At the DFT-r2SCAN level, tetragonal ScNiRhSi3 in I4/mmm shows a formation energy from the elements of -0.79 eV atom⁻¹. According to r²SCAN+rVV10, tetragonal BaCrSe2 in P4/nmm has a formation energy from the elements of -1.52 eV atom⁻¹. According to DFT-r2SCAN, hexagonal BaRh6Si4 in P-6m2 has a formation energy from the elements of -0.83 eV atom⁻¹. At the DFT-r2SCAN level, monoclinic WNi4Rh in C2/m shows a formation energy from the elements of -0.01 eV atom⁻¹. At the DFT-r2SCAN level, triclinic Yb2Te2S2O13 in P-1 shows a formation energy from the elements of -1.97 eV atom⁻¹. According to DFT-r2SCAN, monoclinic Sc2Nb2C3 in C2/m has a formation energy from the elements of -0.74 eV atom⁻¹. At the DFT-r2SCAN level, tetragonal La2Ce2H9 in I4/mmm shows a formation energy from the elements of -0.70 eV atom⁻¹. According to r²SCAN+U, monoclinic Tl2Ni3F8 in C2/m has a formation energy from the elements of -2.17 eV atom⁻¹. At the DFT-r2SCAN level, monoclinic KCoVSe3 in P21/m shows a formation energy from the elements of -0.91 eV atom⁻¹. At the DFT-r2SCAN level, trigonal CaSn(SO4)2 in P-3m1 shows a formation energy from the elements of -1.82 eV atom⁻¹. According to DFT-r2SCAN, orthorhombic CaMg7Ni5 in Imm2 has a formation energy from the elements of -0.07 eV atom⁻¹. According to DFT-r2SCAN, monoclinic BaMg11Ag in C2/m has a formation energy from the elements of -0.07 eV atom⁻¹. According to DFT-r2SCAN, MgZn3W4O16 in P2 has a formation energy from the elements of -2.27 eV atom⁻¹. At the DFT-r2SCAN level, Ca6BiO8 in Fm-3m shows a formation energy from the elements of -2.77 eV atom⁻¹. At the DFT-r2SCAN level, LaW2Si2C in P4/mmm shows a formation energy from the elements of -0.42 eV atom⁻¹. At the r²SCAN+U level, monoclinic Mg4MnO5 in C2/m shows a formation energy from the elements of -2.81 eV atom⁻¹. According to r²SCAN+rVV10, Y6CuBr10 in P-1 has a formation energy from the elements of -1.74 eV atom⁻¹. According to r²SCAN+U, A-site-ordered perovskite LuCu3Fe4O12 has a formation energy from the elements of -1.59 eV atom⁻¹. At the DFT-r2SCAN level, AlTi2Te4 in C2/m shows a formation energy from the elements of -0.66 eV atom⁻¹. At the DFT-r2SCAN level, hexagonal MoNi3Rh3 in P63/m shows a formation energy from the elements of -0.08 eV atom⁻¹. According to r²SCAN+rVV10, monoclinic NaLaI4 in P2/m has a formation energy from the elements of -1.61 eV atom⁻¹. According to DFT-r2SCAN, tetragonal In2Sn in I4/mmm has a formation energy from the elements of 0.08 eV atom⁻¹. According to DFT-r2SCAN, FeNiAu2 in P4mm has a formation energy from the elements of 0.03 eV atom⁻¹. According to DFT-r2SCAN, CoAuS2 in P63/mmc has a formation energy from the elements of -0.44 eV atom⁻¹.